Computed values

Compound, Space group, System, Method, Remark, Result
C_O-H complex near the a-HfO2/a-In3GaZn2O8 interface, -, 2.5 Å into the amorphous In3GaZn2O8 from interface 1, HSE06, one site in one model, "net spin moment (charge state 0) 1 μB; largest Hirshfeld spin of one atom, on C (charge state 0) 0.53 μB"
NiSi2, "Fm-3m, no. 225", "fluorite-type structure, in shear on (111) along [11-2], other stresses relaxed", RPBE, the same calculation in r2SCAN missed its lab check, ideal shear strength (first peak of the true stress) 10.9 GPa
bare GaN(10-10), -, "surface N atom (bonded to 3 Ga, and to In of the adsorbate; level with the adsorbate-free surface's top heavy atom) beside intact adsorbed InMe3, coverage 1.01 per nm²", PBEsol ΔSCF on r2SCAN+rVV10 geometries, "its lab check passed, but had no case like this; at best metastable, as a reacted form is lower", "core-level N 1s binding energy (from the vacuum level of the adsorbate-free surface, calibrated to one measured line) 401.89 eV; core-level N 1s binding-energy shift (relative to the substrate's own line) -0.19 eV"
transition state for the gas-phase protolysis reaction SiCl3NH2 + NH3 → SiCl2(NH2)2 + HCl, -, singlet path, ωB97X-D3(BJ), -, Si-Cl distance (breaking bond) 2.97 Å; Si-Cl Mayer bond order (breaking bond) 0.26; H-N distance (breaking bond) 1.10 Å; H-N Mayer bond order (breaking bond) 0.73; Si-N distance (forming bond) 1.83 Å; Si-N Mayer bond order (forming bond) 0.89
amorphous indium zinc oxide with an atomic In:Zn ratio of 5:1, -, "O atom (bonded to 3 In and 1 Zn; 2.74 Å from the defect) at an O vacancy holding one H (charge +1; as H on metal; the missing O was bonded to 2 In and 1 Zn; nearest metals Zn at 1.9 Å, In at 2.2 Å, In at 2.6 Å, Zn at 2.7 Å and In at 3.3 Å)", LAK on r2SCAN geometries, such values missed their lab check; a learned potential made the glass; includes a lasting rearrangement of the glass, quadrupole coupling C_Q of ¹⁷O 2.05 MHz
"a-InGaZnO4 (low density, 5.24 g/cc)", -, "O atom (neighbours Ga at 1.87 Å (which has 4 O), Ga at 1.88 Å (5 O), In at 2.22 Å (6 O), Zn at 2.37 Å (4 O)), defect-free, quenched sample 6, 1 eV broadening, energy scale calibrated to ZnO's measured peak", r2SCAN with half a core hole, such values missed their lab check; a learned potential made the glass, onset of the O K-edge absorption (where the cross-section reaches 0.25 Mb) 532.57 eV; centroid of the O K-edge absorption (over 528 to 548 eV) 538.85 eV; peak energy of the O K-edge absorption (1st of 2 peaks) 535.7 eV; peak energy of the O K-edge absorption (2nd of 2 peaks) 538.2 eV
HfSiO4, "I4_1/amd, no. 141", "cobalt dopant on a hafnium site, charge -1, spin 2, about C2v symmetry, nucleus: O with 1 Si at 1.63 Å, 1 Co at 2.03 Å and 1 Hf at 2.23 Å, 2.03 Å from the atom with the most spin, mean of 2 alike", DD-PBE0 on HSE06 geometries, -, isotropic ¹⁷O hyperfine coupling a -16.9 MHz; axial ¹⁷O hyperfine coupling b (A∥ = a + 2b) -2.73 MHz; net spin on the atom (in its Voronoi cell) 0.083 electrons
Sn-doped MgZnO2 (Pmc2₁) with 3.12% of the Mg sites replaced by Sn (6.6×10²⁰ cm⁻³), -, "ordered alloy, periodic array of neutral dopants, at the undoped r2SCAN lattice, no spin-orbit coupling", r²SCAN, not checked against measurements, shift of the valence band edge on doping (aligned at the host's cores) -0.006 eV; spectral weight kept by the valence band edge 95 %; share of the valence band edge on Sn 0.0 %